{"compound": "Sr2RhAg", "space_group": "P21/m, monoclinic", "method": "DFT (r2SCAN)", "imaginary part of the interband dielectric function at 3 eV": 9.7, "imaginary part of the interband dielectric function at 5 eV": 2.3}
{"compound": "yttrium sulfofluoride (YSF)", "space_group": "C2/m, monoclinic", "method": "r²SCAN + spin-orbit coupling", "band gap Eg including spin-orbit coupling (r2SCAN) [eV]": 3.30}